AgHg2AlSe2S2 (space group Cm)
functional: r²SCAN
calculated band gap: 0.36 eV

L12 Pd$_{3}$Sn, (110) plane strained biaxially by +3%, remaining dimensions unchanged
functional: HSE
calculated band gap: 0.00 eV

CaZr$_{2}$Ru$_{2}$ (space group I4/mmm)
functional: PBEsol+DMFT
calculated band gap: 0.00 eV

BaSrCa$_{2}$Zn$_{2}$Te$_{6}$ (space group Amm2)
functional: HISS
calculated band gap: 2.44 eV

SrScF$_{5}$ (space group P$\bar{1}$)
functional: evGW0@PBEsol
calculated band gap: 11.12 eV

Ag$_{2}$Te (space group P2$_{1}$2$_{1}$2$_{1}$)
functional: HSE
calculated band gap: 0.48 eV
expt.: Ag2Te (P21/c): band gap 0.01 eV

MgMoIr$_{2}$ (space group P4/mmm)
functional: HISS
calculated band gap: 0.00 eV

AlSiP (space group R3m)
functional: optB88-vdW
calculated band gap: 1.21 eV